Calculated properties

Cu3FeGaRh3O9 [P3m1]; r²SCAN+U+rVV10; gain of a non-collinear order with the crystal held 0.6 meV per magnetic atom; lead of the lowest order, collinear or not, over parallel spins 8 meV per magnetic atom
CoGaNbS<sub>4</sub> (cobalt gallium niobium sulfide) [P2/m, #10]; r²SCAN+rVV10; net moment 0.02 μB per atom
RuWO<sub>4</sub> (ruthenium tungsten oxide) [P2<sub>1</sub>, #4]; DFT (r2SCAN); bulk modulus 253 GPa
Cr<sub>6</sub>GaGe (chromium gallium germanide) [Pm-3, #200], (2 1 0) face; DFT (r2SCAN); work function 4.36 eV
Ag<sub>3</sub>CuTeSe(3 1 0) surface [I2<sub>1</sub>3, #199]; r²SCAN+rVV10 (remark: perhaps lowered by a distortion); surface energy 0.51 J/m²
NbV<sub>2</sub>Se<sub>6</sub> (niobium vanadium selenide) [P-31m, #162]; r²SCAN+rVV10; density 5.78 g/cm³; energy above competing phases 30 meV/atom; cohesive energy 4.54 eV/atom; states at Fermi level 0.38 per eV per atom
Al<sub>2</sub>Te<sub>2</sub>S [Cc, #9]; r²SCAN+rVV10; volume 29.5 Å³ per atom
LuGa<sub>3</sub>O<sub>6</sub> (lutetium gallium oxide) [R-3m, #166]; DFT (r2SCAN); volume 11.1 Å³ per atom